When zirconium interstitial in hydrogenated silicon nitride glass (SiN:H), 20 at.% hydrogen (q = +2, midgap Fermi level, mean over the most stable site in each supercell) is calculated with DD-PBE0 on r²SCAN geometries (remark: not checked against measurements; the glass is a bond-switching model), the E_sol vs. isolated Zr atom is -5.66 eV. We ran ωB97X-D3(BJ) on the WBr5 + SiH2I2 → WBr4I + SiH2BrI TS (ligand exchange, gas phase) (on the doublet potential energy surface) and found that its W···Br separation in the bond undergoing cleavage is 2.64 Å, its Mayer bond order of the breaking W–Br bond is 0.57, its Si···I separation in the bond undergoing cleavage is 2.73 Å, its Mayer bond order of the breaking Si–I bond is 0.63, its W-I distance (forming bond) is 2.75 Å and its Mayer bond order between the bond-forming W and I atoms is 0.75. We ran CCSD(T)//ωB97X-D3(BJ) on the gas-phase oxidative addition NiCl2 + SiH2Cl2 → Ni(SiH2Cl)Cl3 (remark: the same calculation in ωB97M-V missed its lab check on transition metals' reaction enthalpies; a large T1 diagnostic; a species has a lower, rearranged form; an atom bridges the metal and another atom in the product; a species is a high-lying quintet, not what would really form) and found that its reaction enthalpy ΔHr (298 K) is 310.6 kJ mol⁻¹. We ran r²SCAN+rVV10 on an isolated Zn adatom on clean m-HfO2(-111) (remark: this method missed its lab check on metal adatoms) and found that its adsorption energy relative to the free atom (negative = bound) is -0.536 eV. When gaseous MgCp(CF3)⁻ (doublet, anion of: (cyclopentadienyl)(trifluoromethyl)magnesium) is calculated with ωB97X-D3(BJ), the stockholder (Hirshfeld) charge on Mg is 0.11 e, the Hirshfeld fragment charge of Cp is -0.54 e, the Hirshfeld charge of the trifluoromethyl group is -0.56 e, the Hirshfeld atomic spin population of magnesium is 0.76, the Hirshfeld spin on Cp is 0.14 and the Hirshfeld spin population on the CF3 ligand is 0.09. When NO on the (001) face of Al/Cu-terminated η2-CuAl in the b < c < a setting is calculated with rev-vdW-DF2, the shortest interfacial N–Al bond, adsorbate N to surface Al is 1.92 Å, the shortest interfacial N–Cu bond, adsorbate N to surface Cu is 2.19 Å, the shortest interfacial O–Al bond, adsorbate O to surface Al is 1.84 Å and the N–O bond distance in the adsorbate is 1.51 Å. When the reaction Me-amd* + H2O* → HMe-amd* + OH* on Co(0001) (HMe-amd: N,N'-dimethylacetamidine, Me-amd: N,N'-dimethylacetamidinate) is calculated with r²SCAN+rVV10//rev-vdW-DF2 (remark: the same calculation in rev-vdW-DF2 missed its lab check), the Ea relative to separately adsorbed reactants is 0.36 eV. We ran r²SCAN+rVV10//rev-vdW-DF2 on the reaction Rh(acac)3* → Rh(acac)2* + acac* on Al/Rh-terminated RhAl(110) (acac: acetylacetonate) (remark: this method puts whole depositions too far uphill) and found that its reaction energy with each species adsorbed separately is -2.02 eV. When an In atom (bonded to 6 O; 2.73 Å from the defect) at an O vacancy holding two H (charge +2; as one H on metal and a hydroxyl; the missing O was bonded to 3 In and 1 Ga; nearest metals In at 2.1 Å, Ga at 2.2 Å, In at 2.2 Å, In at 2.5 Å and In at 3.4 Å) in amorphous In-Ga-O with In:Ga = 3:1 is calculated with r²SCAN (remark: not checked against measurements; a learned potential made the glass; without the cell's charged background, about 0.2 eV higher per unit of positive charge; with the core hole its sign may differ), the In 1s binding energy shift in the initial-state approximation, relative to the In mean in the pristine film is 0.25 eV and the In 1s binding energy shift in the initial-state approximation, relative to the same atom without the defect is 0.39 eV. We ran r²SCAN on interstitial H near the interface of SiO2 on relaxed Si0.5Ge0.5(001) (depth 1.0 Å in amorphous SiO2 measured from interface 2, bonds to 1 Ge and 1 Si in the +1 charge state and to 1 Si in the -1 state) (remark: one site in one model; shallow levels aren't counted) and found that its thermodynamically stable charge state for EF at the Si0.5Ge0.5 valence band maximum is 1 e and its charge state with the lowest formation energy for EF at the CBM of Si0.5Ge0.5 is -1 e. When polar Pca2₁ HfO2 containing Gd on 6.25% of cation sites together with compensating O-site vacancies on 1.56% of O sites (Hf30Gd2O63 SQS (one configuration), (111) film strained biaxially by +1%, collective polarization reversal with role reversal of polar and spacer layers) is calculated with r²SCAN (remark: not checked against measurements; another path to the same state is lower), the activation barrier for ferroelectric switching is 62.9 meV per formula unit. When one impact of a neutral 25 eV Cl atom on reconstructed, unterminated β-Si3N4(0001) slab (perpendicular impact on a slab at 0 K, lateral offsets of 1.78 Å from N lying 0.8 Å below the uppermost host atom and 0.46 Å from Si lying 1.9 Å below it, depth negative above that atom) is calculated with r²SCAN molecular dynamics (remark: one trajectory, not a mean), the projectile–nearest-atom separation at 40.2 fs is 2.32 Å, the projectile–nearest-atom separation at 57.7 fs is 2.59 Å, the projectile–nearest-atom separation at 140.1 fs is 2.01 Å, the projectile–nearest-atom separation at 293.2 fs is 2.73 Å, the projectile–nearest-atom separation at 461.6 fs is 2.57 Å and the projectile–nearest-atom separation at 632.8 fs is 2.26 Å. We ran DD-r²SCAN on Cu on Y's site in cubic Y2O3 [Ia-3] (on the Y site with 6 O neighbours at a mean 2.28 Å, net spin 1 μB at charge -1 and 0 μB at charge -2) (remark: it has rearranged away from the named sites; such values missed their lab check) and found that its reorganization energy in charge state -1, from the optimized geometry of charge state -2 is 1.69 eV, its SHR in charge state -1, from the geometry of charge state -2 is 57, its accepting-mode phonon energy ħΩ for charge state -1, along the -1/-2 configuration coordinate is 26 meV, its reorganization energy in charge state -2, from the optimized geometry of charge state -1 is 1.65 eV, its SHR in charge state -2, from the geometry of charge state -1 is 63 and its accepting-mode phonon energy ħΩ for charge state -2, along the -1/-2 configuration coordinate is 23 meV. We ran r²SCAN on Sb at the Mo(110)/β-Si3N4(0001) coincidence interface (substitution at the most compressed Mo site, coverage one solute per 1.05 nm², 15 and 2 surface cells matched, relative rotation 19.5°, Si3N4 strained 3.6% and 1.5%) (remark: not checked against measurements; an idealized interface, with no sites tried inside the Si3N4) and found that its segregation energy relative to a substitutional site in bulk Mo (negative = favorable segregation) is 0.48 eV. When the aqueous cleavage of the Ge-N bond of GeF3-NHGe(OH)3 (a cluster model of the oxidised surface of a nitride of Ge) by H2O2 (keeping its O-O bond) (3 further explicit waters, etchant at 1 mol/L, associative path) is calculated with PBE0-D3(BJ)/SMD//B3LYP-D4 (remark: this method missed its lab check), the relative Gibbs energy of transition state 4 with respect to the separated reactants, Ge-O bond forming and H transfer, at 25 °C is -3.5 kJ mol⁻¹, the ΔG of adduct intermediate IM4 with respect to the separate reactants at 25 °C is -38.7 kJ mol⁻¹, the Gibbs free energy of the fifth intermediate (adduct) relative to the separated reactants at 25 °C is -39.5 kJ mol⁻¹ and the relative Gibbs energy of the post-reaction complex (25 °C, separated reactants as zero) is -38.6 kJ mol⁻¹. We ran r²SCAN on an O atom (bonded to 2 In and 1 Ga; 2.86 Å from the defect) at an O vacancy (charge +2; the missing O was bonded to 3 In; nearest metals In at 2.7 Å, In at 2.7 Å, Ga at 2.8 Å, In at 2.9 Å and In at 3.2 Å) in amorphous In-Ga-O with In:Ga = 1:1 (remark: not checked against measurements; a learned potential made the glass; without the cell's charged background, about 0.2 eV higher per unit of positive charge; with the core hole its sign may differ) and found that its O 1s binding energy shift in the initial-state approximation, relative to the O mean in the pristine film is 0.24 eV and its O 1s binding energy shift in the initial-state approximation, relative to the same atom without the defect is 0.03 eV.